Computed values

Calculations on an O atom (bonded to 3 In and 1 Ga at 1.92 to 2.41 Å) in amorphous InGaZnO4 with a low mass density of 4.75 g cm⁻³ (defect-free, melt-quenched sample 5) with r²SCAN with semicore states (remark: such values missed their lab check; a learned potential made the glass) yield a ¹⁷O QCC (C_Q) of -2.93 MHz.
Calculations on an O atom (bonded to 1 In and 2 Ga at 1.84 to 2.39 Å) in amorphous In-Ga-O with In:Ga = 1:5 (defect-free, melt-quenched sample 2) with r2SCAN (remark: such values missed their lab check; a learned potential made the glass) yield a ¹⁷O QCC (C_Q) of 5.71 MHz and an EFG asymmetry parameter η of 0.48.
Calculations on an O atom (bonded to 2 In and 1 Ga at 1.81 to 2.12 Å) in amorphous indium gallium zinc oxide with an atomic ratio of In:Ga:Zn = 1:2:1 (defect-free, melt-quenched sample 1) with HSE06 on r²SCAN geometries (remark: such values missed their lab check; a learned potential made the glass) yield a ¹⁷O QCC (C_Q) of 4.47 MHz.
Calculations on an O atom (bonded to 4 In; 2.94 Å from the defect) at an O vacancy (charge +2; the missing O was bonded to 4 In; nearest metals In at 2.4 Å, In at 2.5 Å, In at 2.6 Å, In at 3.1 Å and In at 3.2 Å) in amorphous In-Ga oxide (In:Ga = 3:1) with r2SCAN (remark: such values missed their lab check; a learned potential made the glass; includes a lasting rearrangement of the glass) yield a ¹⁷O QCC (C_Q) of 2.35 MHz and an EFG asymmetry parameter η of 0.48.
With r²SCAN with semicore states, we obtain for an O atom (bonded to 1 In, 1 Ga and 1 Zn at 1.88 to 2.09 Å) in amorphous In-Ga-Zn oxide (In:Ga:Zn = 2:1:1) (defect-free, quenched sample 5) (remark: such values missed their lab check; a learned potential made the glass) a ¹⁷O QCC (C_Q) of 5.39 MHz.
With HSE06 on r²SCAN geometries, we obtain for an O atom (bonded to 1 In and 2 Ga; 3.89 Å from the defect) at an O vacancy holding one H (charge -1; as H on metal; the missing O was bonded to 1 In, 1 Ga and 1 Zn; nearest metals Zn at 1.8 Å, In at 2.3 Å, Ga at 2.8 Å, Zn at 3.2 Å and Ga at 3.5 Å) in amorphous indium gallium zinc oxide with an atomic ratio of In:Ga:Zn = 1:3:2 (remark: such values missed their lab check; a learned potential made the glass; metals trap two of the electrons, and in HSE06 such forms are almost never as stable as charge +1; includes a lasting rearrangement of the glass) a ¹⁷O QCC (C_Q) of 6.01 MHz.
Calculations on an O atom (bonded to 4 In at 2.08 to 2.41 Å) in In2O3 in the amorphous state (defect-free, melt-quenched sample 1) with HSE06 on r²SCAN geometries (remark: such values missed their lab check; a learned potential made the glass) yield a ¹⁷O QCC (C_Q) of 1.80 MHz.
With HSE06 on r²SCAN geometries, we obtain for an O atom (bonded to 2 In and 2 Ga; 3.77 Å from the defect) at interstitial H (charge -1; as H on metal; nearest metals Zn at 1.6 Å, Ga at 1.9 Å, Zn at 2.3 Å, Ga at 2.8 Å and Ga at 3.0 Å) in amorphous indium gallium zinc oxide with an atomic ratio of In:Ga:Zn = 2:3:1 (remark: such values missed their lab check; a learned potential made the glass; usually not the lowest form at this charge) a ¹⁷O QCC (C_Q) of -2.58 MHz.